compound & system & functional & remark & potential energy referenced to the undisturbed surface and a distant projectile [eV] \\
\hline
bare TiN(100) & one impact of a neutral 25 eV Ar atom, incident along the normal, aimed at a point 0.1 Å from the highest atom, which is N, on a line that passes 0.10 Å from N at the top and 0.10 Å from Ti 2.2 Å below the top, slab at 0 K, at the moment of the greatest force on the projectile & r²SCAN & not checked against measurements; one trajectory, not a mean & 9.95 \\
α-quartz SiO$_{2}$(0001), geminal silanol density 9.7 nm⁻², loaded with 2.8 nm⁻² HCl & one impact of a neutral 25 eV Ar atom, perpendicular incidence, aimed 0.1 Å off the highest Si atom, path 1.83 Å from H (1.2 Å above the top) and 1.46 Å from H (0.7 Å above the top), substrate at 0 K, at maximum force on the projectile & RPBE on r²SCAN geometries & not checked against measurements; one trajectory, not a mean & 9.79 \\
p(2×2)-reconstructed clean Si(100) with buckled dimers & one impact of a neutral 25 eV Cl atom, at normal incidence, lateral offsets 1.79 Å from Si at the top and 0.84 Å from Si 1.4 Å down from the top, surface at 0 K, at F$_{max}$ on the projectile & r²SCAN+rVV10 on r²SCAN geometries & not checked against measurements; one trajectory, not a mean & 5.18 \\
clean β-Si$_{3}$N$_{4}$ (0001) surface after reconstruction & one impact of a neutral 50 eV Ar atom, normal incidence, aimed 0.1 Å from the highest atom (N), path passing 0.10 Å from N at the top and 1.47 Å from Si 0.6 Å below the top, slab at 0 K, at peak force on the projectile & r²SCAN & not checked against measurements; one trajectory, not a mean & 17.65 \\
hydroxylated monoclinic HfO2(-111), with 2.3 terminal OH, 2.3 bridging OH and 2.3 H2O per nm² & one impact of a neutral 50 eV Ar atom, incident along the normal, aimed at a point 0.1 Å from the highest Hf atom, on a line that passes 1.78 Å from O 1.0 Å below the top and 0.10 Å from Hf 2.1 Å below the top, slab at 0 K, at the moment of the greatest force on the projectile & r²SCAN+rVV10 on r²SCAN geometries & not checked against measurements; the pseudopotentials make the closest collision's repulsion too high; one trajectory, not a mean & 40.35 \\
ML MoS$_{2}$ & one impact of a neutral 25 eV F atom, incident along the normal, aimed at a point 0.1 Å from the highest Mo atom, on a line that passes 1.77 Å from S at the top and 1.80 Å from S at the top, slab at 0 K, at the moment of the greatest force on the projectile & PBEsol on r²SCAN geometries & not checked against measurements; one trajectory, not a mean & 18.33 \\
Cl/Ge(100)-(2×1) (two Cl per dimer, one on each atom) & one impact of a neutral 50 eV Ar atom, normal incidence, aimed at a point 0.1 Å from the middle of the widest gap between the top atoms, trajectory passing 0.09 Å from a Ge atom 2.6 Å below the top and 1.91 Å from a Ge atom 4.0 Å below the top, slab at 0 K, at peak force on the projectile & RPBE on r²SCAN geometries & not checked against measurements; one trajectory, not a mean & 34.93 \\
bare Cu(111) slab & one impact of a neutral 50 eV Ar atom, angle to normal: 55°, impact parameters: 1.26 Å and 0.38 Å (two top-layer Cu atoms), slab temperature: 0 K, time: at max. force on projectile & r²SCAN & not checked against measurements; one trajectory, not a mean & 13.04 \\